Zr3Hf4N7 (space group R-3m), ε = +1% along [0001], all other strain components zero by DFT-PBEsol -> DOS within ~0.4 eV of EF 0.303 states/eV per atom, E_strain 1.533 meV per atom, uniaxial stress σ (positive in tension) 4.444 GPa
Al2NP (space group P-4m2), lattice parameters set to Ga2NP values by hybrid DFT (HSE06) -> calculated band-gap energy 1.9 eV
GaTaC2 (space group P63mc) by DFT-PBE -> hole effective mass (harmonic mean over directions) 3.148 m_e, isotropic shear modulus μ (Hill approximation) 61.66 GPa, Young's modulus (Voigt–Reuss–Hill average) 163.4 GPa, elastic modulus C11 274.3 GPa, elastic modulus C12 129.2 GPa
AlGa3As4 (space group P3m1), -0.75% axial strain in the [0001] direction by DFT-PBEsol -> average volume per atom 23 Å³ per atom
Pd5PtFe6 (space group P4/mmm), ε = -2.4% along [100], all other strain components zero by DFT-PBE -> DOS within ~0.4 eV of EF 0.743 states/eV per atom, spin polarisation near the Fermi level -55.04 %, largest on-site spin moment 2.910 Bohr magnetons, uniaxial stress σ (positive in tension) -8.918 GPa
ZrHfO4 (space group P-4m2), at 3 GPa by DFT (r2SCAN) -> average volume per atom 11 Å³ per atom
Li2TaAsO6 (space group R3), -1.2% biaxial strain in the (0001) plane by PET-OMat-S (machine-learned potential) -> E_strain 2.499 meV per atom, mean biaxial stress (tension positive) -3.340 GPa
Pt3Ru5 (space group P-6m2), (0001)-plane biaxial strain: +2.4%, cell clamped out of plane by MACE-MPA-0 (machine-learned potential) -> E_strain 35.83 meV per atom, mean biaxial stress (tension positive) 15.30 GPa
Al3Cu3MoW (space group Pmm2), -1.6% axial strain in the [100] direction by DFT-PBE -> average volume per atom 14 Å³ per atom
ZnBa2SO6 (space group Fm-3m) by DFT-PBE -> average volume per atom 13 Å³ per atom
SnAl2CdO6 (space group P-3m1), under biaxial strain of +1.5% in the (0001) plane by r2SCAN+D3(BJ) -> lowest Γ-point phonon frequency excluding acoustic modes (imaginary reported as negative) 69.55 cm-1
SnTi2Pb3O9 (space group Pm), under biaxial strain of +1.5% in the (001) plane by DFT (r2SCAN) -> hole effective mass (harmonic mean over directions) 0.635 m_e, E_strain 4.164 meV per atom, mean biaxial stress (tension positive) 3.494 GPa